r²SCAN predicts that orthorhombic HoWB4 [Pbam, #55] (calculated at 300 K) has a 50% quantile of the κL-weighted phonon frequency distribution for a 100 nm grain size of 107 cm^-1 and a 90% quantile of the κL-weighted phonon frequency distribution for a 100 nm grain size of 193 cm^-1.